DFT results

- monoclinic Si$_{2}$SSe$_{3}$ in Cm, As atom occupying a Se lattice site (site 3 of 3), 1 out of 18: GW (G0W0@r2SCAN) calculated width of the largest electronic gap close to E$_{F}$ 2.121 eV, calculated energy of the lowest unoccupied state relative to the highest occupied state 2.121 eV